Computed values

Task: estimate the rev-vdW-DF2 result for SiH3Cl* dissociation into SiH3* and Cl* on Si-terminated Mo3Si(110) with 5.9 preadsorbed I atoms per nm² (A = 1.35 nm²) (remark: this method missed its lab check on clean surfaces' barriers; it binds differently on the clean surface).
Answer: transition-state destabilization relative to the clean surface, both energies referenced to the gas (positive = less stable) 2.43 eV

Task: estimate the transition-state theory on r2SCAN+rVV10 result for the reaction Al-O + CH3OH → Al-OCH3 + H-O of one molecule with one Al-O bond in non-crystalline LaAlO3 (for cleavage of one typical 1.81 Å bond between the Al under attack (bound to 4 O) and the departing O (bound to 2 Al and 2 La, at 94°, 97° and 158° to that bond)) (remark: not checked against measurements; a learned potential made the glass; other bonds change too; the search is unsure in glasses with a metal; rough, as the saddle's unstable mode wasn't resolved; the attacked bond doesn't fully break; no tunnelling or back reaction).
Answer: log10 of the number of reactions per bond per second at 400 °C when equilibrated with the gas at 1 bar -19.9 and log10 of the number of reactions per bond per second at 900 °C when equilibrated with the gas at 1 bar -10.2

Task: estimate the RPBE ΔSCF on r2SCAN+rVV10 geometries result for a Br atom (bonded to Ti, and to 2 Ru of the surface; Br-Ti 2.86 Å, Br-surface Ru 2.61 to 2.62 Å) of intact adsorbed TiBr4 on O(2×2)/Ru(0001) surface with hcp-site O at 1/4 ML coverage (θ = 0.99 nm⁻²) (remark: its lab check passed, but had no case like this; partly dissociated, with a bond stretched by over 18%; at best metastable, as a reacted form is lower; a bond of the surface opens).
Answer: BE(Br 3d5/2) relative to the Fermi edge with single-line experimental calibration 69.06 eV

Q: What does HSE06 ΔSCF on r2SCAN+rVV10 geometries give for an S atom (bonded to C, and to Al of the surface) of intact adsorbed COS on bare α-Al2O3(0001) (coverage 0.73 per nm²) (remark: its lab check passed, but had no case like this)?
A: The S 2p3/2 binding energy (referenced to the vacuum level of the adsorbate-free surface, calibrated to one measured line) is 168.15 eV.